DFT results

YCoC [P4_2/mmc], temperature: 300 by Boltzmann equation in r²SCAN (remark: without scattering by electrons or spins; metallic, and in good metals electrons carry most of the heat; the lattice part leaves out scattering by electrons, so may be too high) → Tr(κL)/3 at 300 K from DFT (r2SCAN) and the Boltzmann transport equation 36.13 W/(m·K), worst-direction phonon thermal conductivity kph at 300 K (Boltzmann transport, r2SCAN) 16.01 W/(m·K), lattice thermal conductivity anisotropy ratio κ_max/κ_min at 300 K (BTE, r2SCAN) 2.88
Sn2Ge [P42/ncm], temperature: 300 by Boltzmann equation in r²SCAN → Tr(κL)/3 at 300 K from DFT (r2SCAN) and the Boltzmann transport equation 14.80 W/(m·K), worst-direction phonon thermal conductivity kph at 300 K (Boltzmann transport, r2SCAN) 13.09 W/(m·K), lattice thermal conductivity anisotropy ratio κ_max/κ_min at 300 K (BTE, r2SCAN) 1.20, r2SCAN Boltzmann-equation mean phonon linewidth relative to frequency at 300 K 0.71 %, r2SCAN BTE coherent share of κ_lat at 300 K 0.64 %
Ag2ZnSiTe4 [I-42m], temperature: 300 by Boltzmann equation in r²SCAN → Tr(κL)/3 at 300 K from DFT (r2SCAN) and the Boltzmann transport equation 1.38 W/(m·K), worst-direction phonon thermal conductivity kph at 300 K (Boltzmann transport, r2SCAN) 1.07 W/(m·K), lattice thermal conductivity anisotropy ratio κ_max/κ_min at 300 K (BTE, r2SCAN) 1.43, r2SCAN Boltzmann-equation mean phonon linewidth relative to frequency at 300 K 3.87 %, r2SCAN BTE coherent share of κ_lat at 300 K 7.58 %
Mg2B2O5 [P-1], temperature: 300 by Boltzmann equation in r²SCAN → Tr(κL)/3 at 300 K from DFT (r2SCAN) and the Boltzmann transport equation 10.94 W/(m·K), minimum over directions of the r2SCAN lattice thermal conductivity (LTC) at 300 K 8.42 W/(m·K), κph anisotropy (most conductive over least conductive direction) at T = 300 K in r2SCAN 1.6, r2SCAN average phonon linewidth-to-frequency ratio at 300 K 1.3 %, r2SCAN BTE coherent share of κ_lat at 300 K 5.00 %